Computed values

compound; symmetry; case; theory; remark; result; experiment
MoWS3Se; R3m, no. 160; +1.5% biaxial strain parallel to (0001); rev-vdW-DF2; -; "harmonic average of the effective mass of holes over crystal directions 0.711 mₑ; elastic strain energy 6.415 meV per atom; mean biaxial stress (tension positive) 3.755 GPa"; -
wurtzite AlAs; P6_3mc, no. 186; +3% biaxial strain in (0001), no Poisson relaxation; DFT-PBEsol; doubtful; εs 12.2; unstrained AlAs (zincblende, F-43m): static permittivity = 10
Li2SeO; P6_3mc, no. 186; -; DFT (LDA); -; ΔHf -1.15 eV atom⁻¹; -
Bi2Se3 (bismuth selenide); Pnma, no. 62; under 6 GPa pressure; DFT-PBEsol; -; me* 0.27 mₑ; Bi2Se3 (R-3m) at ambient pressure: electron mass = 0.155 m_e
HfSi3C2Ge2; P3m1, no. 156; under 12 GPa pressure; MACE-MPA-0 (machine-learned potential); -; cell volume per atom 13.9 Å^3/atom; -
In2NP; P3m1, no. 156; -; DFT-PBE; -; "lattice parameter a 3.878 Å; unit cell dimension c 6.446 Å; D_calc 5.431 g cm⁻³; nearest-neighbor distance averaged over all atoms 2.296 Å"; -
Rb2Fe3O4 (rubidium iron oxide); C2/c, no. 15; -; DFT (r2SCAN); -; max. atomic spin moment ms 3.520 μ_B; -
ordered In0.5Ga0.5Sb; Cm, no. 8; P1 configuration; DFT-PBEsol; -; bulk modulus B 47 GPa; -
Na2Nb4O11; C2/m; -; r²SCAN+rVV10; doubtful; me* 1.43 mₑ; -
SnHf2GeO8; Cmmm, no. 65; +1% biaxial strain in (001), no Poisson relaxation; DFT-PBEsol; -; "harmonic average of the effective mass of holes over crystal directions 1.763 mₑ; elastic strain energy 2.881 meV per atom; mean biaxial stress (tension positive) 4.357 GPa"; -
HfCrO2 (hafnium chromium oxide); P321, no. 150; -; LAK; -; theoretical VBM–CBM gap 0.00 eV; -
WCo2Cu; P3m1; -; MACE-MPA-0 (machine-learned potential); -; minimum optical phonon frequency ω_min at the Γ point (imaginary modes negative) 70.93 cm-1; -
GeSi2N4; Cc, no. 9; +0.5% biaxial strain parallel to (010); PET-OMAD-S (machine-learned potential); -; cell volume per atom 10.2 Å^3/atom; -
Au2ZnO4; I41/amd; -; DFT-PBEsol; doubtful; theoretical VBM–CBM gap 0.79 eV; -
TiSi; F-43m; -; PET-MAD-S 1.6 (machine-learned potential); -; cell volume per atom 23.9 Å^3/atom; -
Ni2Co2SiGe; Pm, no. 6; +0.75% uniaxial deformation along [001]; revPBE; -; theoretical VBM–CBM gap 0.00 eV; -